DFT results

Formula; Case; Method; Remark; Average formation energy per adsorbate at a coverage of 11.0 nm⁻², relative to gas-phase NH3 and H2 [eV]
NH-covered Al/Co-terminated CoAl(110); 0.91 nm² cell; optB88-vdW//rev-vdW-DF2; "not checked against measurements; the program warned about an electronic state"; -0.34